First-principles data

When the Al<sub>i</sub> defect in hexagonal Co<sub>3</sub>Ni [P6<sub>3</sub>/mmc] is calculated with r²SCAN (remark: with one Co atom pushed out of its site, sensitive to the k-mesh, with the framework broken), the E<sub>bind</sub> (single Al interstitial) is -3.44 eV.
We ran r²SCAN on the Al<sub>i</sub> defect in monoclinic Ca<sub>2</sub>Zr<sub>3</sub>O<sub>8</sub> [C2/m] (remark: with the framework broken) and found that its E<sub>bind</sub> (single Al interstitial) is -3.03 eV.